LaCs3Br6 (Fm-3m), constrained to the Cs3YBr6 lattice; PBEsol; average electron effective mass: 0.41 m0